ferroelectric orthorhombic HfO2, pair made of carbon on the oxygen site and carbon on the oxygen site, charge +1, spin 1/2, on the O site with 4 Hf at a mean 2.18 Å and the O site with 4 Hf at a mean 2.18 Å, about C1 symmetry, nucleus: O with 3 Hf at 2.05 to 2.12 Å, 2.7 Å from the atom with the most spin by HSE06 (remark: the electron may be partly the host's own) → isotropic hyperfine interaction with the oxygen-17 nucleus -8.68 MHz, uniaxial hyperfine constant b of the oxygen-17 nucleus (A∥ = a + 2b) -4.03 MHz, ¹⁷O quadrupole coupling constant 1.43 MHz, ηQ 0.57, atomic spin population (Voronoi partitioning) 0.029 electrons, site-projected net spin of s character (PAW sphere) 0.001 electrons
theta-Al2O3 (space group C2/m), F on O's site next to Hf on Al's site, charge -1, spin 1/2, on the O site with 3 Al at a mean 1.83 Å and the Al site with 6 O at a mean 1.93 Å, about C1 symmetry, nucleus: O with 3 Al at 1.79 to 2.03 Å and 1 Hf at 2.19 Å, 2.19 Å from the atom with the most spin by r2SCAN on HSE06 geometries (remark: in a test radical the isotropic part was over 25% off the all-electron value) → isotropic hyperfine interaction with the oxygen-17 nucleus -24.5 MHz, uniaxial hyperfine constant b of the oxygen-17 nucleus (A∥ = a + 2b) -6.64 MHz